{"compound": "monoclinic PdAuBi₃", "space_group": "P2₁/m, monoclinic", "method": "r2SCAN", "magnetic moment [μB per atom]": 0.00}
{"compound": "rhombohedral KHf₄N₅", "space_group": "R3̄m, rhombohedral", "method": "r2SCAN", "magnetic moment [μB per atom]": 0.00}
{"compound": "Zr2Ta3C3N", "space_group": "P3m1", "method": "r2SCAN", "magnetic moment [μB per atom]": 0.00}
{"compound": "tetragonal Cs₂ZnTe₂", "space_group": "P4₂/mcm, tetragonal", "method": "r2SCAN+rVV10", "magnetic moment [μB per atom]": 0.00}
{"compound": "monoclinic Nb₇Ru₆B₈", "space_group": "Pm, monoclinic", "method": "r2SCAN", "remark": "the magnetic order is undecided", "magnetic moment [μB per atom]": 0.02}
{"compound": "TaV2In2C2", "space_group": "P-3m1", "method": "PBEsol", "magnetic moment [μB per atom]": 0.00}
{"compound": "tetragonal V₆WO₁₄", "space_group": "P4₂/mnm, tetragonal", "method": "r2SCAN", "remark": "the magnetic order is undecided", "magnetic moment [μB per atom]": 0.38}
{"compound": "hexagonal Pt₉Al", "space_group": "P6̄2m, hexagonal", "method": "PBEsol", "magnetic moment [μB per atom]": 0.00}
{"compound": "trigonal ordered Ge₀.₇₅Si₀.₂₅", "space_group": "P3m1, trigonal", "method": "r2SCAN+rVV10", "magnetic moment [μB per atom]": 0.00}
{"compound": "rhombohedral Na₂NbI₆", "space_group": "R3̄, rhombohedral", "method": "r2SCAN+rVV10", "remark": "the magnetic order is undecided", "magnetic moment [μB per atom]": 0.11}
{"compound": "cubic Mg₄Pd₅Sb₄", "space_group": "P4̄3m, cubic", "method": "r2SCAN+rVV10", "magnetic moment [μB per atom]": 0.00}
{"compound": "tetragonal TaW₈Re₄Si₂₆", "space_group": "I4/m, tetragonal", "method": "r2SCAN", "magnetic moment [μB per atom]": 0.00}
{"compound": "tetragonal CsRe₁₂Si₁₀Sb₂", "space_group": "P4/mmm, tetragonal", "method": "r2SCAN", "magnetic moment [μB per atom]": 0.00}
{"compound": "triclinic Ac₆PtI₁₀", "space_group": "P1̄, triclinic", "method": "r2SCAN+rVV10", "magnetic moment [μB per atom]": 0.00}
{"compound": "rhombohedral V₆MoSe₁₁S₃", "space_group": "R3, rhombohedral", "method": "r2SCAN+rVV10", "remark": "the magnetic order is undecided", "magnetic moment [μB per atom]": 0.28}
{"compound": "trigonal KZr₂BO₂", "space_group": "P3̄m1, trigonal", "method": "r2SCAN", "magnetic moment [μB per atom]": 0.00}